GaAl2, (001) surface slab, around 9 Å thick, {111} surface in the parent cubic setting, substitutional Sn on the outermost Al sites; PW91; computed band gap: 0.0 eV
monoclinic NiCuAl (space group #8); DFT (r2SCAN); computed band gap: 0.0 eV